* Co8NiPt (P3m1): PET-OMat-S (machine-learned potential) E<sub>form</sub> 0.02 eV/atom
* orthorhombic TaC (tantalum carbide) (Cmcm, #63): AM05 (remark: doubtful: it includes the strain energy of another functional's geometry) E<sub>form</sub> -0.26 eV/atom [measured: TaC (Fm-3m): formation enthalpy = -144.63 kJ/mol (298 K)]
* monoclinic AuS (gold monosulfide) (C2/m, #12): r2SCAN+D3(BJ) E<sub>form</sub> -0.15 eV/atom
* MoTiHf2O8 (C2/m, No. 12): PBEsol E<sub>form</sub> -3.01 eV/atom
* monoclinic ordered FeAl<sub>1.5</sub>Ga<sub>0.5</sub> (C2, #5): r2SCAN E<sub>form</sub> -0.14 eV/atom
* Zr3Ti3Sn2 (P-6m2): HSE06 (remark: doubtful: it includes the strain energy of another functional's geometry) E<sub>form</sub> -0.30 eV/atom
* tetragonal Ba<sub>3</sub>Pb<sub>5</sub>O<sub>8</sub> (I4mm, #107): HSE06 (remark: doubtful: it includes the strain energy of another functional's geometry) E<sub>form</sub> -1.61 eV/atom
* 3C-silicon carbide: r2SCAN-L E<sub>form</sub> -0.30 eV/atom [measured: formation enthalpy = -65.3 kJ/mol, or -0.338 eV/atom (β, cubic, 298 K)]